pyrochlore Lu2Ge2O7 by DFT (r2SCAN) => G 131 GPa, Young's modulus of elasticity 328 GPa
YGaF6 in R-3 by r2SCAN+rVV10 => crystal density 4.15 g/cm^3, ΔE vs. competing phases 61 meV per atom, cohesion energy 5.27 eV per atom
Nd5NSe4 in C2/m, (31-2)-oriented surface by DFT (r2SCAN) => molecular NH3 adsorption energy (DFT, r2SCAN) -0.84 eV
Bi4Ti3O12 in I4/mmm by hybrid DFT (HSE06) => smallest HSE06 direct gap between the first and second conduction bands near the band edge (up to 5 eV) 0.20 eV
Y3NiSb3 in I-4m2 by DFT (r2SCAN) => K0 74 GPa
La2NiCu2 in Cmcm, (010)-oriented surface by BEEF-vdW, on RPBE's structures => E_ads(N) from BEEF-vdW -1.19 eV
Ti8GaC4 in I4/m by DFT (r2SCAN) => cell volume per atom 13.3 A^3/atom
wurtzite AlP in P63mc by DFT (r2SCAN) => crystal density 2.34 g/cm^3, ΔE vs. competing phases 5 meV per atom, cohesion energy 4.23 eV per atom; vs lab value: AlP (cubic, F-43m): density = 2.4 g/cm³ (300 K); AlP (zincblende, F-43m): cohesive energy = 198 kcal/mol
Eu2BeSi3 in P63/mmc by DFT (r2SCAN) => G 54 GPa, Young's modulus of elasticity 128 GPa
Cu6InO8 in Fm-3m by DFT (r2SCAN) => calculated VBM–CBM gap 0.00 eV
La2IrAg in P21/m by DFT (r2SCAN) => magnetic moment 0.00 μ_B/atom
WS4 in C2/c by r2SCAN+rVV10 => magnetic moment 0.00 μ_B/atom